compound, space group, system, method, result
In3GeN, Pm-3m, at 12 GPa, r²SCAN, a-axis lattice constant 4.478 Å; density 7.970 g/cm3; average nearest-neighbor distance ⟨dNN⟩ 2.425 Å; mean distance d_avg of the 2 nearest atoms from the In site 2.239 Å
Cu4Ag2Al9, "P-1, triclinic", -, PET-MAD-S 1.6 (machine-learned potential), elastic Debye temperature θD 362.5 K